Calculated properties

When the (110) face of monoclinic Ag3KTe2 (C2/m) (t_film = 8.6 Å) is calculated with MS-B86bl, the calculated smallest direct gap is 1.062 eV.

We ran r2SCAN+SOC on the (10-10) face of rhombohedral Ga2ZnRuSc4 (R-3m) (t_film = 4.0 Å) and found that its calculated band gap is 0.00 eV.

We ran HSE06 on the (100) face of monoclinic AgFeKF6 (C2) (t_film = 8.8 Å) and found that its electron affinity is 6.51 eV.

When the (100) surface of Fe7Si (I4/mmm) (7.9 Å film) is calculated with PBEsol, the density of states within about 0.2 eV of the Fermi level is 1.007 states/eV per atom, the spin polarisation near the Fermi level is -6.84 % and the largest spin moment on one atom is 2.527 μB.

When the (100) face of tetragonal NiPt2Co (I4/mmm) (t_film = 7.5 Å) is calculated with PBEsol, the density of states within about 0.2 eV of the Fermi level is 1.470 states/eV per atom, the spin polarisation near the Fermi level is -56.63 % and the largest spin moment on one atom is 2.039 μB.

When the (010) surface of CsH2N (P21/m) (10.4 Å film) is calculated with SCAN (remark: doubtful: it includes the strain energy of another functional's geometry), the surface energy is 0.18 J/m2.

When tetragonal AgY2Mg (P4/mmm) is calculated with PET-OMat-S (machine-learned potential), the elastic constant C44 is 32.39 GPa, the Poisson's ratio (Hill average) is 0.286, the longitudinal speed of sound in a polycrystal is 4.046 km/s, the transverse speed of sound in a polycrystal is 2.214 km/s and the elastic Debye temperature is 249.4 K.

When the (11-20) face of rhombohedral BiTlNaRb (R3m) (t_film = 7.9 Å) is calculated with TM, the electron affinity is 2.62 eV.

When the (101) surface of ScTi2Ga4 (I4/mmm) (16.6 Å film) is calculated with HSE06, the density of states within about 0.2 eV of the Fermi level is 0.590 states/eV per atom.

We ran r²SCAN on trigonal RhLiSe2 (P-3m1) and found that its hole mass (harmonic mean over directions) is 0.869 m_e.

When an ultrathin sheet of monoclinic Bi5SbS2Te7 (Cm) (2-layer) is calculated with HISS, the calculated band gap is 1.25 eV.

We ran MS-B86bl on the (101) surface of SrCa2Au3 (P4/mmm) (6.9 Å film) (remark: doubtful: it includes the strain energy of another functional's geometry) and found that its surface energy is 0.69 J/m2.